DFT results

Compound  Space group  System  Theory  Remark  Result
C₄Cl₃CoO₄Ge  #146  at 2 GPa  HSE06+D3(BJ)  doubtful  hole mass (harmonic mean over directions) 6.367 m_e
Y₃BiO₇  #63  -  mBEEF  doubtful: it includes the strain energy of another functional's geometry  formation energy -3.0 eV/atom
Sc3CoAg2  Cmmm  -1.2% biaxial strain in the (001) plane  HSE  -  theoretical band gap 0.0 eV
CsRb₃Cd₄O₂Te₄  #1  -  rSCAN  doubtful: it includes the strain energy of another functional's geometry  formation energy -1.0 eV/atom
Mn₂C  #58  +0.8% uniaxial strain along [010]  SCAN  -  magnetic moment 1.7 μB/atom
zircon-type scandium vanadate  #141  -3.6% uniaxial strain along [001], other dimensions held  GGA-PBEsol  -  median energy of the optical transitions 6.496 eV; energy relative to the unstrained cell 16.93 meV/atom; uniaxial stress, positive in tension -13.10 GPa
ZrPtSb  #62  -  PET-OMat-S (machine-learned potential)  -  bulk modulus 143 GPa
Y5LiIn4  P4/mmm  -  SCAN  -  density of states within about 0.2 eV of the Fermi level 0.678 states/eV per atom
Mg4Li3Ge  R-3m  on the lattice of Mg4Ag3Ge  r²SCAN  -  density of states within about 0.2 eV of the Fermi level 0.301 states/eV per atom
Sr₂Ca₂Cr₃O₁₀  #139  -  PBE+U  -  magnetic moment 0.4 μB/atom
LiIBr₂  #194  -  r²SCAN  -  volume 31 Å³/atom
MgZnSe2  R3m  +2.4% biaxial strain in the (10-10) plane, other dimensions held  r²SCAN  -  theoretical smallest direct gap 1.990 eV
orthorhombic perovskite strontium zirconate  #62  +2% biaxial strain in the (100) plane  HSE  -  longest distance from Sr to its first shell of neighbours 2.914 Å; strain normal to the (100) plane -1.474 %
PtCo5  P-62m  -  PET-OMat-S (machine-learned potential)  -  shear modulus (Hill average) 89.22 GPa; Young's modulus (Hill average) 223.2 GPa; elastic constant C11 273.4 GPa; elastic constant C12 100.3 GPa; elastic constant C13 71.20 GPa; elastic constant C33 312.8 GPa
Ni₄Co₂AuIn₃  #6  -0.75% biaxial strain in the (001) plane  GGA-PBEsol  -  magnetic moment 0.4 μB/atom
Ti4Ni3  P6/mmm  -  MACE-MPA-0 (machine-learned potential)  without LO-TO splitting  highest zone-center phonon 337 cm-1
BaPO₃  #225  -  MACE-MPA-0 (machine-learned potential)  without LO-TO splitting  highest zone-center phonon 549 cm-1
Ca₂CoWO₆  #14  spins alternating (001) planes  GGA-PBEsol  -  largest spin moment on one atom 2.526 μB; energy relative to the ferromagnetic start 32.70 meV per Co atom
Co₂Ga₂Ge  #164  +1% biaxial strain in the (0001) plane  r²SCAN  -  density of states within about 0.2 eV of the Fermi level 0.658 states/eV per atom; energy relative to the unstrained cell 2.736 meV/atom; mean in-plane stress, positive in tension 3.243 GPa
Cs4Li3AgTi2Te8  C2  -2% biaxial strain in the (001) plane  PET-OMat-S (machine-learned potential)  -  energy relative to the unstrained cell 2.566 meV/atom; mean in-plane stress, positive in tension -0.549 GPa
Ni₁₀CuPd  #187  -  MACE-MPA-0 (machine-learned potential)  -  bulk modulus 188 GPa
Fe₃MnNi₁₂  #123  -  optB88-vdW  -  magnetic moment 1.2 μB/atom
U₂RuC₂  #139  -  LDA  -  volume 14 Å³/atom
MgNi2O3  C2/c  -  r²SCAN  not the ground state  magnetic moment 0.7 μB/atom